DFT results

SevenNet-l3i5 (machine-learned potential) run on ordered Ge0.25Si0.75 [Pmma, no. 51], uniaxially strained by +1% along [100] finished: energy relative to the unstrained cell = 0.789 meV/atom, uniaxial stress, positive in tension = 1.189 GPa
MACE-MPA-0+D3(BJ) (machine-learned potential) run on rhombohedral Sb2Te3, sheared by +2.4% between the [1-100] and [11-20] axes finished: energy relative to the unstrained cell = 1.265 meV/atom, shear stress = 0.537 GPa
PET-MAD-S 1.6 (machine-learned potential) run on Ag3Al2GaLi3Sc3 [Imm2, no. 44], -1% isotropic strain within the (001) plane finished: energy relative to the unstrained cell = 0.853 meV/atom, mean in-plane stress, positive in tension = -0.811 GPa
OFR2 run on CdO3Sr2 [Imm2, no. 44], +2.4% isotropic strain within the (001) plane finished: energy relative to the unstrained cell = 10.02 meV/atom, mean in-plane stress, positive in tension = 4.282 GPa
rev-vdW-DF2 run on Br6IrLiRb2 [P-3m1, no. 164], +1.2% isotropic strain within the (11-20) plane finished: energy relative to the unstrained cell = 0.829 meV/atom, mean in-plane stress, positive in tension = 0.360 GPa
DFT (LDA) run on AlBP2 [R3m, no. 160], sheared by +3.6% between the [1-100] and [0001] axes finished: energy relative to the unstrained cell = 3.826 meV/atom, shear stress = 2.158 GPa
rigid-ion Morse (force field) run on hexagonal Gd2O3 [P-3m1], -3.6% biaxial strain in the (10-10) plane, other dimensions held finished: energy relative to the unstrained cell = 26.78 meV/atom, mean in-plane stress, positive in tension = -8.748 GPa
DFT-PBEsol run on Al3P2Sb [I-4m2], +2% biaxial strain in the (001) plane finished: energy relative to the unstrained cell = 5.884 meV/atom, mean in-plane stress, positive in tension = 2.014 GPa